Q: What does SCAN give for chalcopyrite CuGaS2 (remark: doubtful: it includes the strain energy of another functional's geometry)?
A: The ΔE_f is -0.7 eV per atom.

Task: estimate the DFT-PBE result for a neutral selenium-site vacancy (V_Se) (next to 3 Ti) in WTiSe4 (P-6m2) (24-atom supercell, referenced to the pure elements) (remark: doubtful: it includes the strain energy of another functional's geometry).
Answer: E_f 1.2 eV

Task: estimate the HSE06@PBE result for RbLaO2 (R-3m).
Answer: computed band-gap energy 5.0 eV

Q: What does DFT-PBE give for a neutral germanium-site vacancy (V_Ge) (4-fold site) in ordered Ge1.5Si1.5N4 (R-3m) (calculated in a cell of 28 atoms) (remark: doubtful)?
A: The largest local magnetic moment (spin contribution) is 0.229 Bohr magnetons.

Q: What does DFT-PBE give for a neutral tungsten-site vacancy (V_W) in a sheet of WSSe (calculated in a cell of 36 atoms) (remark: doubtful)?
A: The CBM depth below vacuum is 4.8 eV.

Task: estimate the hybrid DFT (HSE06) result for chalcopyrite LiInTe2 (I-42d).
Answer: computed widest gap in the density of states around E_F 2.330 eV and computed E_gap (HOMO-LUMO) 2.330 eV
As measured, LiInTe2 (I-42d) has a band gap of 1.5 eV (tetragonal, direct).

Q: What does DFT-PBEsol give for Sr4Sb4Bi3P (I4mm)?
A: The atomic volume is 33 Å³ per atom.

Q: What does GFN1-xTB (tight binding) give for a sheet of NbWS4?
A: The average DOS within approximately ±0.4 eV of the Fermi level is 0.573 states/eV per atom.

Task: estimate the MACE-MPA-0 (machine-learned potential) result for MgSn2Br6 (P-31m).
Answer: min. optical phonon freq. at Γ (imag. as negative) 20.51 cm-1

Q: What does DFT-PBEsol give for the (11-20) surface of PtSeTe (P3m1) (7.8-Å-thick slab)?
A: The specific surface energy is 1.0 J/m^2.

Q: What does revPBE+D3(BJ) give for tellurium on the chlorine site (Te_Cl) in SiPCl (P1) (on 1 of 10 sublattice sites)?
A: The computed widest gap in the density of states around E_F is 0.465 eV and the computed E_gap (HOMO-LUMO) is 0.000 eV.

Q: What does DFT-PBE give for AuCuSn2 (Imm2)?
A: The atomic volume is 22 Å³ per atom.